Ga₄AlN₂As₃ (No. 160) | r2SCAN meta-GGA | density of states N(E) averaged over approximately E_F ± 0.2 eV 0.067 states/eV per atom